Computed values

crystal & system & theory & remark & transition level above valence band of Ge (+2/+1) [eV] & transition level above valence band of Ge (+2/0) [eV] & transition level above valence band of Ge (+1/0) [eV] \\
\hline
near-interface O vacancy in GeO2/Ge(001) & 4.9 Å into the amorphous GeO2 from interface 2, at a site bonded to 2 Ge & DFT-r2SCAN & one site in one model; one charge is only metastable; not converged with the cell's size; the same calculation in HSE06 missed its lab check & -0.28 & -0.29 & -0.30 \\